Relaxed structures from a DFT study of the Ga vacancy at the Ga core of the 30° Shockley partial in GaP (F-43m)

They can include metastable forms and reference structures, such as a clean host or a free molecule. Learned potentials proposed many of the starting structures, and made any amorphous part.

The defect in the dipole's cell (Ga287P288, charge -1), relaxed in r2SCAN:
575
Lattice="20.6184 -18.908 0.9328 19.5518 18.908 -0.8187 0 0 15.4207" pbc="T T T"
P 12.014 9.043 -0.338
Ga 27.625 9.818 -0.282
P 16.536 5.895 -0.17
Ga 25.445 6.668 -0.186
P 18.74 9.033 -0.158
P 25.412 9.027 -0.198
Ga 14.258 9.828 -0.228
Ga 20.968 9.813 -0.151
P 14.28 12.195 -0.212
Ga 23.188 12.957 -0.15
P 21.075 2.74 -0.05
Ga 16.604 3.539 -0.101
Ga 23.294 3.525 -0.071
P 23.226 5.884 -0.134
Ga 18.769 6.673 -0.137
P 20.967 12.174 -0.125
Ga 16.523 12.974 -0.14
P 16.583 15.335 -0.069
P 23.209 15.318 -0.083
Ga 18.824 16.134 -0.038
P 12.475 -0.442 0.144
P 18.971 -0.401 0.077
Ga 14.632 0.396 0.06
Ga 21.188 0.381 0.068
Ga 19.105 -2.759 0.181
Ga 12.494 -2.809 0.278
Ga 25.826 -2.759 0.256
P 28.165 -6.679 0.4
Ga 10.315 -6.062 0.447
P 30.424 -3.468 0.424
Ga 30.407 -5.851 0.497
P 10.346 -3.746 0.454
P 8.07 -6.744 0.566
Ga 5.861 -2.792 0.68
Ga 32.694 -2.701 0.808
P 5.903 -0.413 0.812
Ga 3.752 0.423 0.91
P 39.617 -0.404 1.027
Ga 37.405 0.397 1.07
P 4.055 2.771 1.144
P 32.843 -0.349 1.168
Ga 6.325 3.541 1.214
P 6.382 5.903 1.318
Ga 33.157 3.601 1.428
P 33.196 5.951 1.467
Ga 8.637 6.661 1.502
P 9.211 -0.602 1.613
P 10.986 2.696 1.627
P 30.947 2.883 1.613
Ga 28.76 6.726 1.62
P 28.743 9.073 1.631
Ga 10.894 9.857 1.566
Ga 13.215 3.53 1.738
P 13.162 5.891 1.664
P 26.56 5.899 1.737
Ga 15.402 6.678 1.741
P 15.385 9.04 1.713
Ga 24.303 9.807 1.739
Ga 26.619 3.536 1.814
P 19.888 5.887 1.801
Ga 22.115 6.666 1.795
P 22.08 9.027 1.775
Ga 17.621 9.822 1.766
P 17.634 12.183 1.791
P 24.293 12.167 1.762
Ga 19.864 12.969 1.811
P 17.73 2.746 1.852
P 24.409 2.743 1.866
Ga 19.958 3.527 1.868
P 19.914 15.331 1.883
Ga 22.14 16.129 1.871
P 15.658 -0.399 2.042
P 22.323 -0.407 2.005
P 28.881 -0.395 1.957
Ga 11.304 0.373 1.996
Ga 17.874 0.391 2.009
Ga 24.534 0.384 1.995
P 18 -16.144 2.095
Ga 20.224 -15.348 2.07
P 20.235 -3.545 2.117
Ga 15.781 -2.759 2.138
Ga 22.461 -2.764 2.129
P 20.29 -12.986 2.154
Ga 15.859 -12.186 2.212
Ga 22.52 -12.2 2.169
P 15.864 -9.828 2.239
P 22.546 -9.838 2.202
Ga 24.782 -9.055 2.249
Ga 18.084 -9.047 2.2
P 18.065 -6.687 2.188
P 24.776 -6.693 2.228
Ga 20.289 -5.904 2.177
P 13.574 -3.562 2.222
P 26.972 -3.542 2.222
Ga 13.612 -5.923 2.261
Ga 27.014 -5.901 2.303
Ga 9.188 -2.89 2.305
Ga 29.206 -2.717 2.277
Ga 30.941 0.628 2.272
P 29.278 -9.868 2.398
Ga 11.419 -9.08 2.368
P 11.404 -6.727 2.395
P 31.533 -6.673 2.456
Ga 6.956 -5.965 2.506
Ga 33.785 -5.91 2.642
P 6.972 -3.611 2.556
Ga 7.207 0.389 2.624
P 33.837 -3.549 2.714
Ga 36.1 -2.777 2.805
P 2.727 -0.409 2.841
Ga 0.527 0.403 2.886
P 36.335 -0.418 2.988
Ga 34.14 0.364 3.071
P 7.496 2.708 3.13
P 34.246 2.753 3.304
Ga 32.099 6.714 3.425
Ga 9.777 3.445 3.478
P 9.773 5.834 3.462
P 29.861 6.015 3.544
P 12.013 9.042 3.52
Ga 29.899 3.688 3.575
Ga 12.012 6.665 3.567
Ga 14.257 9.828 3.629
Ga 27.633 9.831 3.578
P 14.277 12.191 3.649
P 14.353 2.742 3.709
P 27.738 2.754 3.73
P 16.529 5.89 3.687
P 23.235 5.886 3.723
Ga 18.764 6.673 3.72
Ga 25.455 6.673 3.676
P 18.739 9.034 3.698
P 25.418 9.035 3.658
Ga 20.97 9.818 3.705
P 20.976 12.181 3.73
Ga 16.518 12.971 3.721
Ga 23.201 12.968 3.705
P 21.086 2.742 3.807
Ga 16.592 3.53 3.758
Ga 23.306 3.524 3.794
P 16.576 15.33 3.799
P 23.251 15.335 3.771
Ga 18.81 16.13 3.824
P 19.02 -0.4 3.932
Ga 14.479 0.392 3.938
Ga 21.234 0.386 3.933
Ga 27.829 0.373 3.926
P 21.327 -16.138 3.992
Ga 16.898 -15.352 4.046
Ga 23.564 -15.342 4.011
Ga 19.121 -2.758 4.038
P 12.233 -0.417 4.04
P 25.627 -0.406 3.955
P 16.959 -12.984 4.122
P 23.637 -12.981 4.1
Ga 19.178 -12.197 4.092
P 19.197 -9.833 4.124
Ga 21.425 -9.049 4.126
P 21.411 -6.688 4.113
Ga 16.954 -5.906 4.118
Ga 23.645 -5.907 4.142
P 16.905 -3.547 4.061
P 23.594 -3.549 4.077
Ga 12.44 -2.772 4.137
Ga 25.829 -2.757 4.125
Ga 25.879 -12.2 4.168
P 25.914 -9.834 4.19
Ga 14.758 -9.053 4.181
P 14.739 -6.696 4.173
P 12.547 -9.847 4.263
Ga 28.158 -9.044 4.299
P 28.172 -6.668 4.254
Ga 10.26 -5.903 4.31
Ga 30.415 -5.828 4.347
P 10.221 -3.51 4.323
P 30.442 -3.444 4.263
P 8.06 -6.72 4.422
Ga 5.931 -2.792 4.531
P 6.177 -0.423 4.626
Ga 32.74 -2.728 4.652
Ga 3.927 0.396 4.74
Ga 31.04 0.621 4.767
P 39.589 -0.409 4.901
P 33.103 -0.416 5.026
Ga 37.393 0.4 4.96
P 4.084 2.758 4.991
Ga 6.341 3.531 5.055
P 6.391 5.897 5.162
Ga 33.196 3.588 5.28
P 33.21 5.947 5.328
Ga 8.641 6.664 5.35
Ga 10.891 9.871 5.419
P 10.943 2.673 5.506
P 30.996 2.874 5.452
P 13.15 5.876 5.523
Ga 28.764 6.729 5.502
P 28.743 9.077 5.493
Ga 13.195 3.508 5.603
P 26.566 5.895 5.595
Ga 15.394 6.671 5.598
Ga 22.115 6.667 5.647
P 15.38 9.035 5.571
P 22.079 9.027 5.63
Ga 17.618 9.819 5.622
Ga 24.301 9.805 5.594
P 17.633 12.181 5.648
P 24.287 12.163 5.622
P 17.733 2.748 5.703
P 24.424 2.741 5.727
Ga 19.959 3.529 5.719
Ga 26.643 3.526 5.666
P 19.889 5.888 5.654
Ga 19.864 12.97 5.665
P 19.916 15.332 5.735
Ga 22.143 16.135 5.716
P 15.676 -0.403 5.837
P 29.11 -0.326 5.822
Ga 17.883 0.392 5.827
Ga 20.216 -15.343 5.931
P 22.35 -0.4 5.884
Ga 24.579 0.383 5.9
P 17.996 -16.139 5.959
P 20.291 -12.98 6.011
Ga 22.519 -12.189 6.026
P 18.069 -6.682 6.048
Ga 20.293 -5.9 6.036
P 13.577 -3.565 6.043
P 20.24 -3.54 5.979
Ga 15.782 -2.762 5.976
Ga 22.468 -2.758 5.99
Ga 11.175 0.365 6.045
Ga 15.865 -12.183 6.069
P 15.87 -9.823 6.1
P 22.55 -9.827 6.057
Ga 18.089 -9.042 6.058
Ga 24.787 -9.042 6.106
P 24.789 -6.679 6.083
Ga 13.617 -5.924 6.101
P 27.011 -3.512 6.075
Ga 29.262 -2.669 6.136
Ga 11.418 -9.078 6.189
P 11.407 -6.728 6.185
Ga 27.029 -5.875 6.157
P 29.279 -9.865 6.25
P 31.526 -6.66 6.313
Ga 6.95 -5.975 6.376
Ga 9.156 -2.888 6.372
Ga 33.78 -5.903 6.504
P 6.948 -3.626 6.45
P 33.83 -3.554 6.59
P 2.753 -0.401 6.643
Ga 36.084 -2.766 6.667
Ga 0.543 0.402 6.712
Ga 7.079 0.407 6.678
P 36.31 -0.409 6.87
Ga 34.095 0.368 7.045
P 7.459 2.737 7.007
P 9.154 -0.595 7.059
P 34.245 2.764 7.186
Ga 9.754 3.466 7.347
P 9.764 5.847 7.319
Ga 32.09 6.733 7.272
P 29.885 5.946 7.387
Ga 12.008 6.67 7.421
P 12.013 9.046 7.371
Ga 27.626 9.82 7.436
Ga 29.969 3.578 7.489
P 16.534 5.897 7.541
Ga 25.45 6.667 7.525
P 25.413 9.027 7.512
Ga 14.257 9.831 7.487
P 14.278 12.194 7.506
P 14.375 2.742 7.561
P 27.761 2.765 7.587
Ga 16.601 3.541 7.609
Ga 23.3 3.524 7.64
P 23.229 5.885 7.577
Ga 18.767 6.675 7.573
P 18.739 9.034 7.554
Ga 20.967 9.815 7.56
P 20.966 12.175 7.587
Ga 16.519 12.978 7.578
Ga 23.187 12.957 7.562
P 23.208 15.318 7.63
P 21.078 2.741 7.659
P 16.577 15.338 7.655
Ga 18.818 16.133 7.682
P 21.333 -16.14 7.843
P 18.978 -0.398 7.787
P 25.796 -0.373 7.81
Ga 14.629 0.397 7.769
Ga 21.2 0.382 7.779
Ga 16.887 -15.348 7.91
Ga 23.571 -15.345 7.857
P 23.64 -12.983 7.947
Ga 19.18 -12.193 7.949
P 16.889 -3.54 7.918
P 23.618 -3.532 7.929
Ga 19.108 -2.755 7.891
P 12.472 -0.442 7.853
Ga 28.091 0.417 7.861
P 16.964 -12.981 7.98
Ga 25.884 -12.208 8.017
P 19.204 -9.829 7.98
P 25.916 -9.839 8.043
Ga 14.749 -9.045 8.035
Ga 21.43 -9.043 7.982
P 14.725 -6.686 8.03
P 21.423 -6.681 7.967
Ga 16.944 -5.9 7.973
Ga 23.657 -5.893 7.996
Ga 12.493 -2.809 7.988
Ga 25.858 -2.73 7.975
P 12.529 -9.816 8.114
P 28.171 -6.668 8.108
P 30.439 -3.427 8.133
Ga 28.158 -9.043 8.152
Ga 10.315 -6.061 8.158
Ga 30.403 -5.8 8.202
P 10.345 -3.744 8.164
P 8.07 -6.743 8.278
Ga 5.86 -2.791 8.393
Ga 32.73 -2.597 8.487
P 5.902 -0.413 8.528
Ga 3.751 0.422 8.63
P 32.684 -0.273 8.745
P 39.623 -0.407 8.762
Ga 37.406 0.386 8.812
P 4.054 2.771 8.857
Ga 6.324 3.542 8.925
P 6.382 5.903 9.028
Ga 33.076 3.602 9.112
P 33.203 5.957 9.168
Ga 8.636 6.664 9.212
P 9.212 -0.602 9.323
P 30.999 2.626 9.303
P 10.986 2.697 9.337
Ga 28.777 6.712 9.325
P 28.747 9.065 9.344
Ga 10.891 9.867 9.272
Ga 13.214 3.531 9.448
P 13.161 5.893 9.373
P 26.567 5.899 9.443
P 15.384 9.042 9.427
Ga 24.303 9.808 9.447
Ga 26.63 3.533 9.497
P 19.887 5.888 9.51
Ga 15.401 6.68 9.453
Ga 22.113 6.668 9.501
P 22.08 9.028 9.484
Ga 17.62 9.823 9.479
P 17.632 12.184 9.505
P 24.294 12.167 9.471
Ga 19.863 12.969 9.525
P 17.728 2.747 9.56
P 24.417 2.741 9.57
Ga 19.955 3.529 9.572
P 19.912 15.331 9.599
Ga 22.138 16.129 9.585
P 15.655 -0.399 9.749
P 22.348 -0.402 9.705
Ga 11.303 0.373 9.706
Ga 17.869 0.392 9.712
Ga 24.575 0.378 9.679
P 18.005 -16.147 9.811
Ga 20.222 -15.348 9.786
P 20.241 -3.541 9.826
Ga 15.78 -2.758 9.846
Ga 22.47 -2.759 9.832
P 29.279 -0.256 9.825
P 20.292 -12.985 9.866
Ga 15.857 -12.181 9.917
Ga 22.521 -12.197 9.881
P 15.87 -9.822 9.948
P 22.549 -9.834 9.912
Ga 18.087 -9.041 9.909
P 18.07 -6.682 9.897
P 24.785 -6.685 9.938
Ga 20.294 -5.899 9.885
P 13.573 -3.561 9.932
P 27.008 -3.521 9.927
Ga 24.785 -9.048 9.958
Ga 13.612 -5.922 9.971
Ga 27.023 -5.878 10.007
Ga 9.189 -2.89 10.015
Ga 29.227 -2.587 9.975
P 29.277 -9.865 10.106
Ga 11.419 -9.078 10.076
P 11.404 -6.726 10.105
P 31.525 -6.664 10.157
Ga 6.957 -5.964 10.218
Ga 33.771 -5.889 10.349
P 6.973 -3.61 10.267
Ga 7.21 0.39 10.336
P 33.815 -3.529 10.41
Ga 36.069 -2.755 10.515
P 2.724 -0.409 10.562
Ga 0.522 0.4 10.611
Ga 33.964 0.409 10.6
P 36.21 -0.389 10.693
P 7.497 2.709 10.841
P 34.227 2.771 10.982
Ga 29.912 3.604 11.102
Ga 32.09 6.708 11.109
Ga 9.778 3.446 11.188
P 9.773 5.835 11.172
P 29.87 5.956 11.243
P 12.013 9.044 11.226
Ga 12.012 6.666 11.275
Ga 14.254 9.836 11.341
Ga 27.635 9.828 11.284
P 14.353 2.742 11.418
P 27.726 2.757 11.427
P 16.529 5.889 11.397
P 23.233 5.888 11.428
Ga 18.764 6.671 11.429
Ga 25.453 6.676 11.371
P 18.74 9.033 11.408
P 25.418 9.037 11.365
Ga 20.97 9.816 11.415
P 14.27 12.204 11.356
P 20.978 12.179 11.44
Ga 16.512 12.98 11.429
Ga 23.203 12.967 11.415
Ga 27.837 0.373 11.499
P 21.08 2.742 11.51
Ga 16.592 3.529 11.467
Ga 23.298 3.526 11.485
P 16.563 15.342 11.503
P 23.254 15.333 11.481
Ga 18.801 16.134 11.534
P 19.011 -0.402 11.631
Ga 14.478 0.392 11.647
Ga 21.222 0.385 11.617
P 21.327 -16.14 11.707
Ga 16.883 -15.353 11.747
Ga 23.564 -15.343 11.724
Ga 19.119 -2.76 11.743
P 25.632 -0.406 11.658
P 16.955 -12.985 11.828
P 23.636 -12.983 11.811
Ga 19.174 -12.198 11.8
P 19.196 -9.833 11.833
Ga 21.424 -9.049 11.835
P 21.411 -6.689 11.822
Ga 16.952 -5.908 11.826
Ga 23.645 -5.907 11.848
P 16.903 -3.548 11.77
P 23.596 -3.549 11.784
Ga 12.441 -2.772 11.847
Ga 25.831 -2.757 11.809
P 12.233 -0.418 11.751
Ga 25.878 -12.201 11.878
P 25.912 -9.836 11.899
Ga 14.754 -9.056 11.886
P 14.737 -6.699 11.883
P 12.542 -9.852 11.971
Ga 28.155 -9.047 12.007
P 28.166 -6.674 11.962
Ga 10.26 -5.904 12.021
P 10.222 -3.511 12.034
P 30.417 -3.466 11.964
P 8.061 -6.723 12.133
Ga 30.407 -5.842 12.055
Ga 5.933 -2.792 12.242
Ga 32.683 -2.749 12.341
P 6.183 -0.424 12.337
Ga 3.933 0.395 12.451
P 32.937 -0.386 12.632
P 39.538 -0.403 12.611
Ga 37.32 0.401 12.643
P 4.086 2.757 12.702
Ga 6.343 3.53 12.766
Ga 33.191 3.594 12.945
P 6.391 5.896 12.872
Ga 30.915 0.62 12.993
P 33.195 5.947 13.026
P 30.955 2.908 13.122
Ga 8.641 6.662 13.06
Ga 10.893 9.859 13.13
P 10.945 2.672 13.217
P 13.151 5.876 13.233
Ga 28.763 6.713 13.178
P 28.744 9.065 13.197
Ga 13.196 3.507 13.313
Ga 26.609 3.541 13.332
P 26.556 5.903 13.299
Ga 15.394 6.67 13.307
P 15.381 9.035 13.278
P 22.079 9.025 13.339
Ga 17.619 9.819 13.33
Ga 24.301 9.803 13.303
P 24.289 12.161 13.332
P 17.733 2.746 13.412
P 24.401 2.744 13.425
Ga 19.958 3.527 13.426
P 19.889 5.886 13.364
Ga 22.115 6.665 13.354
P 17.634 12.182 13.352
Ga 19.866 12.969 13.373
P 19.918 15.332 13.439
Ga 22.145 16.134 13.423
P 15.676 -0.405 13.547
P 28.941 -0.402 13.544
Ga 17.883 0.39 13.533
Ga 20.209 -15.347 13.64
P 22.305 -0.408 13.575
Ga 24.51 0.385 13.553
P 17.982 -16.142 13.662
P 20.284 -12.984 13.721
Ga 22.514 -12.194 13.736
Ga 20.287 -5.906 13.744
P 20.232 -3.547 13.687
Ga 15.781 -2.764 13.686
Ga 22.457 -2.765 13.691
Ga 15.858 -12.189 13.771
P 15.863 -9.829 13.808
P 22.545 -9.833 13.767
Ga 24.782 -9.051 13.816
Ga 18.083 -9.048 13.766
P 18.063 -6.688 13.758
P 24.779 -6.689 13.793
Ga 13.615 -5.928 13.81
P 13.576 -3.567 13.754
P 26.986 -3.534 13.783
Ga 29.239 -2.742 13.842
Ga 11.178 0.364 13.756
Ga 11.417 -9.084 13.896
P 11.406 -6.733 13.897
Ga 27.02 -5.897 13.865
P 29.279 -9.868 13.959
P 31.527 -6.672 14.019
Ga 6.951 -5.975 14.084
Ga 9.158 -2.889 14.083
Ga 33.774 -5.899 14.212
P 6.95 -3.627 14.16
P 33.809 -3.53 14.292
P 2.747 -0.401 14.344
Ga 36.072 -2.766 14.373
Ga 0.535 0.402 14.404
Ga 7.083 0.408 14.388
P 36.216 -0.398 14.575
Ga 34.001 0.43 14.67
P 7.461 2.737 14.718
P 9.157 -0.596 14.769
P 34.22 2.787 14.876
P 9.765 5.846 15.03
Ga 32.088 6.72 14.978
Ga 9.755 3.465 15.058
Ga 29.868 3.606 15.115
P 29.867 5.958 15.096
Ga 12.01 6.667 15.132
P 14.377 2.742 15.272
P 27.693 2.77 15.279
Ga 27.824 0.42 15.444
P 21.332 -16.141 15.548
P 25.631 -0.405 15.49
Ga 16.892 -15.349 15.611
Ga 23.571 -15.346 15.565
P 16.886 -3.544 15.628
P 23.593 -3.549 15.639
P 16.952 -12.985 15.688
P 23.638 -12.986 15.657
Ga 19.175 -12.199 15.658
Ga 25.883 -12.212 15.727
P 19.196 -9.836 15.69
Ga 14.745 -9.052 15.744
Ga 21.424 -9.051 15.693
P 14.722 -6.692 15.741
P 21.412 -6.691 15.678
Ga 16.941 -5.905 15.684
Ga 23.644 -5.909 15.705
P 12.524 -9.828 15.826
P 25.913 -9.844 15.753
Ga 28.156 -9.055 15.863
